Simulation summary

1. gas-phase electron–GaH2(PH3) collision process yielding the GaH(PH3)⁺ fragment ion, a neutral H atom and 2 free electrons: CCSD(T)//ωB97X-D3(BJ) (remark: not checked against measurements) thermochemical threshold energy at 0 K 9.28 eV
2. amorphous indium gallium zinc oxide with an atomic ratio of In:Ga:Zn = 1:2:1, O atom (neighbours Ga at 1.91 Å (which has 5 O), Ga at 1.94 Å (4 O), Zn at 2.04 Å (4 O), In at 2.14 Å (6 O)), quenched structure 4, no defects: r²SCAN ΔSCF (remark: not checked against measurements; a learned potential made the glass) core-level O 1s binding-energy shift (relative to its element's mean in the defect-free film) 0.73 eV
3. CoSi [P213], randomly placed P atoms on Si sites, 6.2 per 100 lattice sites, or 12% of the Si sites: r²SCAN on PBEsol geometries density of states at the Fermi level 0.29 states/(eV atom)
4. CuF(a) → Cu(a) + F(a) dissociation step on the Cu(111) facet: rev-vdW-DF2 (remark: this method puts whole depositions too far uphill) reaction energy (each species adsorbed separately) 0.03 eV
5. L12 Pt3Sn [Pm-3m], r2SCAN structure: PBEsol + Boltzmann transport with a constant relaxation time (remark: the same calculation in r2SCAN missed its lab check on Hall coefficients for a constant mean free path; the lattice has imaginary phonons at 295 K in one or more functionals; the mean Hall coefficient's sign depends on the scattering that is assumed) ordinary weak-field Hall coefficient at 295 K (negative if electron-like) -5.61 ×10⁻¹⁰ m³/C
6. gas-phase electron-impact dissociative ionization SbFBr + e⁻ → F⁺ + SbBr + 2e⁻: PBE0-D3(BJ)//ωB97X-D3(BJ) (remark: not checked against measurements) thermochemical threshold energy at 0 K 21.64 eV
7. W(110) (clean surface), reaction AlMe3 → C3H8Al* + H* (by C-H scission; AlMe3 = trimethylaluminium), surface cell area 1.13 nm²: optB88-vdW//r²SCAN+rVV10 (remark: r2SCAN+rVV10 missed its lab check on barriers; a lower path may exist) activation barrier (from the adsorbed state) 0.49 eV, transition-state energy (relative to the separated reactants) -1.22 eV
8. β-trisilicon tetranitride [P63/m, hexagonal], N self-interstitial (N(i)), charge -2, spin 1/2, about C1 symmetry, nucleus: N with 3 Si at 1.70 to 1.86 Å, 2.07 Å from the atom with the most spin: PBEsol on HSE06 geometries (remark: this charge is never the stable one) isotropic ¹⁴N hyperfine coupling a 9.09 MHz, axial ¹⁴N hyperfine coupling b (A∥ = a + 2b) 18.1 MHz, quadrupole coupling eQVzz/h of ¹⁴N 0.45 MHz, net spin on the atom (in its Voronoi cell) 0.339 electrons
9. aluminium oxide [R-3c, rhombohedral], corundum crystal structure, unconfined compression parallel to [0001], other σij = 0: r2SCAN meta-GGA distance between the Al-O neighbours that the load stretches most (at 10% compressive strain) 1.837 Å, distance between the Al-O neighbours that the load stretches most (at 12% compressive strain) 1.836 Å, distance between the Al-O neighbours that the load stretches most (at 14% compressive strain) 1.836 Å, distance between the Al-O neighbours that the load stretches most (at 16% compressive strain) 1.837 Å, distance between the Al-O neighbours that the load stretches most (at 18% compressive strain) 1.839 Å, distance between the Al-O neighbours that the load stretches most (at 20% compressive strain) 1.842 Å
10. low quartz (silicon dioxide), F–As complex (F(i)–As(Si)), q = 0: r2SCAN meta-GGA Bader charge of O (mean over 3 atoms 1.9 Å from the defect's centre) -1.35 e, Bader charge of O (one atom 2.6 Å from the defect's centre) -1.39 e, Bader charge of Si (one atom 2.8 Å from the defect's centre) 3.22 e, Bader charge of Si (one atom 2.9 Å from the defect's centre) 3.23 e, Bader charge of O (one atom 3.1 Å from the defect's centre) -1.61 e, Bader charge of O (mean over 2 atoms 3.2 Å from the defect's centre) -1.61 e
11. cleavage of the Si–Ge bond by HF in water for the SiH2(OH)-GeH3 cluster model of SiGe, 3 additional explicit water molecules, 1 M etchant, associative mechanism: PBE0-D3(BJ)/SMD//B3LYP-D4 (remark: this method missed its lab check; in ωB97M-V/SMD it lies below a neighboring minimum, so is no barrier from that side) Gibbs energy of the first transition state relative to the separated reactants (Si-F forms and 2 H transfers, 25 °C) 53.9 kJ/mol, Gibbs energy of the third transition state relative to the separated reactants (2 H transfers, 25 °C) 47.4 kJ/mol
12. amorphous InGaZnO4 (cooled at 3 K/ps), Zn atom (bonded to 4 O; to 5 O without the defect; 3.45 Å from the defect) at an O vacancy (charge +2; the missing O was bonded to 1 In, 1 Ga and 1 Zn; nearest metals Zn at 2.3 Å, Zn at 2.8 Å, Ga at 3.0 Å, Ga at 3.0 Å and In at 3.2 Å): r2SCAN meta-GGA (remark: such values missed their lab check; a learned potential made the glass) quadrupole coupling C_Q of ⁶⁷Zn 17.8 MHz, field-gradient asymmetry η 0.04